DFT results

## Fe4Co5Ni7 (P2/m, No. 10), iron-site chromium (site 4 of 4), 1 in 8
PBEsol results
remark: doubtful
DOS within ~0.4 eV of E_F: 1.016 states/eV per atom
electron spin polarization in an energy window around E_F: -37.98 %
net spin magnetic moment per cell: 39.32 μ_B
largest local magnetic moment (spin contribution): 2.722 μ_B

## La2Cu3Si (P63/mmc, No. 194)
r2SCAN results
DOS within ~0.4 eV of E_F: 0.400 states/eV per atom

## ordered Sn4BiAs0.5P1.5 (Pm, No. 6)
PBEsol results
DOS within ~0.4 eV of E_F: 0.414 states/eV per atom
mixing enthalpy with respect to R-3m Sn4BiP2 and R-3m Sn4BiAs2: 1.919 meV/atom

## Mg2Cu5Ga4 (Fmmm, No. 69), neutral copper-on-magnesium antisite defect, 33-atom cell
LDA results
DOS within ~0.4 eV of E_F: 0.279 states/eV per atom

## Ti2Mo4Si5 (C2/c, No. 15)
r2SCAN+SOC results
DOS within ~0.4 eV of E_F: 0.583 states/eV per atom

## Rh3PtTe8 (C2/m, No. 12), neutral boron interstitial, 36-atom cell
PBEsol results
DOS within ~0.4 eV of E_F: 0.377 states/eV per atom

## Hf6ZrCN6 (Cm, No. 8), nitrogen-site oxygen (site 2 of 6), 1 in 18
HSE06 results
DOS within ~0.4 eV of E_F: 0.232 states/eV per atom

## RuCuZn2 (C2/m, No. 12), neutral oxygen interstitial, 36-atom cell
r2SCAN results
DOS within ~0.4 eV of E_F: 0.536 states/eV per atom

## La3In4Ge (I4/mcm, No. 140), neutral indium-on-lanthanum antisite defect (10-fold site), 32-atom cell
optPBE-vdW results
DOS within ~0.4 eV of E_F: 0.652 states/eV per atom

## Co3Si (P63/mmc, No. 194), silicon-site lithium, 16.7% Li
r2SCAN results
remark: doubtful: the cells may be in different spin or electronic states, so their differences needn't come from the stated change
DOS within ~0.4 eV of E_F: 0.930 states/eV per atom
net spin magnetic moment per cell: 25.61 μ_B

## Au4In2SnSb (Pmm2, No. 25)
LDA results
DOS within ~0.4 eV of E_F: 0.384 states/eV per atom

## ordered Sn0.5Ge0.125Si0.375 (P1, No. 1), neutral tin vacancy (next to 2 Si and 2 Sn), 32-atom cell
HSE06 results
DOS within ~0.4 eV of E_F: 0.141 states/eV per atom

## Zr4Ir3PtGa2Al2 (Imm2, No. 44)
SOGGA results
DOS within ~0.4 eV of E_F: 0.592 states/eV per atom

## Nb3SnS6 (P6322, No. 182), niobium-site antimony (site 2 of 2), 1 in 12
PBEsol results
DOS within ~0.4 eV of E_F: 0.324 states/eV per atom

## Sr2Au3Zn4Al (P-4m2), neutral Au interstitial, 30-atom cell
AM05 results
DOS within ~0.4 eV of E_F: 0.428 states/eV per atom

## NbW3S2Se6 (Imm2, No. 44), neutral selenium vacancy (site 1 of 3), 24-atom cell
rev-vdW-DF2 results
DOS within ~0.4 eV of E_F: 0.216 states/eV per atom

## Y2PtGa8 (P4/mmm, No. 123)
HISS results
DOS within ~0.4 eV of E_F: 0.271 states/eV per atom

## Rb2NaHgF6 (Fm-3m, No. 225), mercury-site cadmium, 1 in 4
PBEsol results
remark: doubtful: the average over energy may be far from the value at the Fermi level itself, and can even change the other way
DOS within ~0.4 eV of E_F: 0.502 states/eV per atom

## MgPt7Ge2Bi2 (Fmmm, No. 69)
PBEsol results
DOS within ~0.4 eV of E_F: 0.546 states/eV per atom

## Sc2Rh4TlAl (P4/mmm)
r2SCAN results
DOS within ~0.4 eV of E_F: 0.270 states/eV per atom

## Ag3Cu4 (R3, No. 146)
PBEsol results
DOS within ~0.4 eV of E_F: 0.285 states/eV per atom

## Rh3Cu (P-6m2, No. 187), neutral rhodium-on-copper antisite defect, 36-atom cell
PBEsol results
DOS within ~0.4 eV of E_F: 1.465 states/eV per atom

## Ca2RhNi3Sb4 (P-4m2), neutral Sb vacancy (site 3 of 3), 30-atom cell
HSE12 results
DOS within ~0.4 eV of E_F: 0.373 states/eV per atom

## ZrNbRu2 (P4/mmm, No. 123), neutral niobium-on-ruthenium antisite defect, 32-atom cell
PBEsol results
DOS within ~0.4 eV of E_F: 0.784 states/eV per atom

## Si11C (P-4m2, No. 115), neutral silicon vacancy (site 5 of 6), 48-atom cell
PBEsol results
DOS within ~0.4 eV of E_F: 0.167 states/eV per atom

## YZrCo2 (P4/mmm, No. 123), zirconium-site hafnium, 1 in 8
PBEsol results
DOS within ~0.4 eV of E_F: 0.830 states/eV per atom
electron spin polarization in an energy window around E_F: -4.04 %
net spin magnetic moment per cell: 6.097 μ_B
largest local magnetic moment (spin contribution): 0.525 μ_B

## ZrNbW4 (F-43m, No. 216)
PBEsol results
DOS within ~0.4 eV of E_F: 0.621 states/eV per atom

## Y4Ni2InSn4 (P-1, No. 2), neutral tin vacancy (3-fold site), 33-atom cell
r2SCAN+rVV10 results
DOS within ~0.4 eV of E_F: 0.478 states/eV per atom

## Fe3Co3Ni2 (R-3m), Pt substituting for Ni, 12.5% Pt
r2SCAN+rVV10 results
DOS within ~0.4 eV of E_F: 0.878 states/eV per atom
electron spin polarization in an energy window around E_F: -68.47 %
net spin magnetic moment per cell: 61.15 μ_B
largest local magnetic moment (spin contribution): 2.967 μ_B

## Ru8BeSn15 (Imm2)
TM results
DOS within ~0.4 eV of E_F: 0.639 states/eV per atom

## Mn3Al4 (I4/mmm), Re substituting for Mn (8-fold site), 1 in 15
r2SCAN results
remark: doubtful: the cells may be in different spin or electronic states, so their differences needn't come from the stated change
DOS within ~0.4 eV of E_F: 0.483 states/eV per atom
electron spin polarization in an energy window around E_F: -23.54 %
net spin magnetic moment per cell: 42.76 μ_B

## V2W (Fd-3m, No. 227)
HSE06 results
DOS within ~0.4 eV of E_F: 0.418 states/eV per atom